[HSE12s] Hf4BP3 (Pm-3m), at 1.5 GPa: calculated band gap = 0.0 eV
[HSE06] CoNiSn (No. 189): formation energy = 0.4 eV per atom
[PBEsol] Sc2W (No. 139): lowest optical phonon at the zone centre (negative if imaginary) = 167.1 cm⁻¹
[PBEsol] Rb2MgIBr3 (No. 71): volume = 37 Å³ per atom
[MACE-MPA-0 (machine-learned potential)] Y3MnAl3Sn2 (No. 189): volume = 22 Å³ per atom
[PET-OMat-S (machine-learned potential)] Ba6NiAu (P-31c), on the lattice of Ba6NiCu: shear modulus (Hill average) = 7.24 GPa, Young's modulus (Hill average) = 18.40 GPa, elastic constant C11 = 23.41 GPa, elastic constant C12 = 9.59 GPa, elastic constant C13 = 7.52 GPa, elastic constant C33 = 24.40 GPa
[PBEsol] Sr6N2BiSb (No. 225): formation energy = -1.0 eV per atom
[HSE12s] TaAu (No. 123): calculated band gap = 0.0 eV